r²SCAN+rVV10 run on beryllium-doped Hf0.5Zr0.5O2, monoclinic P21/c polymorph, 3.12% cation-site substitution, 1.56% of O sites vacant as compensation, on a (111) polar-phase template at -2% epitaxial strain, in its own energetically favored orientation, one Zr16Hf15BeO63 quasirandom configuration (remark: the monoclinic phase is strongly distorted) finished: average in-plane normal stress, (σ1 + σ2)/2, tension positive = -1.9 GPa